Computed values

| Compound | Symmetry | Theory | Electron DOS effective mass [m_e] | Conduction-band effective DOS at 300 K [cm⁻³] | Splitting between the lowest CB and the next like-spin CB [eV] | Hole effective mass mh* [m_e] | Effective hole mass for density of states calculations [m_e] | NV (300 K) [cm⁻³] |
|---|---|---|---|---|---|---|---|---|
| Co3OF5 | Pmn21 | r2SCAN+U | 18 | 1.8e+21 | 0.21 | 19 | 16 | 1.5e+21 |